{"formula": "AgCuIn2S4", "sg": "I-42m", "case": "conduction electrons", "xc": "HSE06 + SOC", "highest power factor over relaxation time (300 K) [×10¹⁰ W/(m K² s)]": 1.5, "highest power factor over relaxation time (600 K) [×10¹⁰ W/(m K² s)]": 4.1, "highest power factor over relaxation time (900 K) [×10¹⁰ W/(m K² s)]": 7.5}